First-principles data

Yb4Os7Ge6 (Im-3m) was studied in r2SCAN, where its elastic stiffness constant C11 equals 308 GPa, its elastic stiffness constant C12 equals 113 GPa and its elastic stiffness constant C44 equals 94.8 GPa.

Within r2SCAN, Mg11Ir2 (I-43m) is found to have an elastic stiffness constant C11 of 118 GPa, an elastic stiffness constant C12 of 34.7 GPa and an elastic stiffness constant C44 of 32.1 GPa.

AuCrO4 (P21/m) was studied in r2SCAN+U, where its elastic stiffness constant C11 equals 79.9 GPa, its elastic stiffness constant C12 equals 36.7 GPa, its elastic stiffness constant C13 equals 17.0 GPa, its elastic stiffness constant C22 equals 66.4 GPa, its elastic stiffness constant C23 equals 28.9 GPa and its elastic stiffness constant C33 equals 29.4 GPa.

YAgAu (Cmcm) was studied in r2SCAN, where its elastic stiffness constant C44 equals 20.8 GPa, its elastic stiffness constant C55 equals 20.2 GPa and its elastic stiffness constant C66 equals 33.0 GPa.

Hg3Te2S (Cmc21) was studied in r2SCAN+rVV10, where its elastic stiffness constant C44 equals 11.0 GPa, its elastic stiffness constant C55 equals 10.6 GPa and its elastic stiffness constant C66 equals 11.7 GPa.

La4ZnSi3 (Pmm2) was studied in r2SCAN, where its elastic stiffness constant C44 equals 34.1 GPa, its elastic stiffness constant C55 equals 30.1 GPa and its elastic stiffness constant C66 equals 60.3 GPa.

LiAcBe2H8 (P-3) was studied in r2SCAN, where its elastic stiffness constant C11 equals 59.8 GPa, its elastic stiffness constant C12 equals 3.9 GPa, its elastic stiffness constant C13 equals 2.6 GPa, its elastic stiffness constant C33 equals 71.6 GPa, its elastic stiffness constant C44 equals 14.8 GPa and its elastic stiffness constant C14 equals 0.7 GPa.

Mo2Zn9Al3 (P-3m1) was studied in r2SCAN, where its elastic stiffness constant C11 equals 203 GPa, its elastic stiffness constant C12 equals 82.4 GPa, its elastic stiffness constant C13 equals 54.9 GPa, its elastic stiffness constant C33 equals 229 GPa, its elastic stiffness constant C44 equals 49.9 GPa and its elastic stiffness constant C14 equals 1.2 GPa.

Within r2SCAN+rVV10, BaBi3 (C2/m) is found to have an elastic stiffness constant C46 of -2.9 GPa.

CuTa2F12 (P-1) was studied in r2SCAN+rVV10, where its elastic stiffness constant C44 equals 15.8 GPa, its elastic stiffness constant C55 equals 21.3 GPa, its elastic stiffness constant C66 equals 13.6 GPa, its elastic stiffness constant C14 equals -1.4 GPa, its elastic stiffness constant C15 equals -0.5 GPa and its elastic stiffness constant C16 equals -1.6 GPa.

Ag8InGa2 (C2/m) was studied in r2SCAN, where its elastic stiffness constant C44 equals 41.8 GPa, its elastic stiffness constant C55 equals 11.6 GPa, its elastic stiffness constant C66 equals 38.8 GPa, its elastic stiffness constant C15 equals -7.7 GPa, its elastic stiffness constant C25 equals -2.1 GPa and its elastic stiffness constant C35 equals 9.2 GPa.

Li2PdO2 (Immm) was studied in r2SCAN, where its elastic stiffness constant C44 equals 20.7 GPa, its elastic stiffness constant C55 equals 89.9 GPa and its elastic stiffness constant C66 equals 39.0 GPa.